Calculated properties

crystal  symmetry  system  functional  maximum first-shell Ni–neighbour separation r_max [Å]  strain component in the direction normal to (001) [%]
NiVO4  #74  biaxially strained by +2.4% in the (001) plane  r²SCAN  2.064  -1.181
orthorhombic NiGe  #62  biaxially strained by -1% in the (001) plane  r²SCAN  2.832  1.032